ScIn₃O₃ (space group P3̄) by r2SCAN -> ρ 6.26 g/cm^3, E_compound − E_competing phases 58 meV atom⁻¹, cohesive energy per atom 4.80 eV atom⁻¹, density of states at the Fermi energy 0.15 per eV per atom
Cu2MnV3S8 (space group R-3m) by r²SCAN+rVV10 -> cell volume per atom 16.9 A^3/atom